{"compound": "GaP", "system": "O–H complex (O_P–H_i), charge +1, spin 1/2, about Cs symmetry, nucleus: P with 4 Ga at 2.34 to 2.36 Å, 2.34 Å from the atom with the most spin", "method": "r²SCAN on HSE06 geometries", "remark": "this charge is never the stable one; the isotropic part lacks core polarization", "isotropic ³¹P hyperfine coupling constant [MHz]": 53.7, "anisotropic part of the ³¹P hyperfine tensor, (A∥ − a_iso)/2 [MHz]": 12.9}